- reaction intermediate of WOF4 + TiCl4 → WOClF3 + TiCl3F (ligand exchange, gas phase), singlet, with both the old and the new bonds: ωB97M-V//ωB97X-D3(BJ) (remark: not checked against measurements) enthalpy relative to the separated reactants at 298 K -27.4 kJ/mol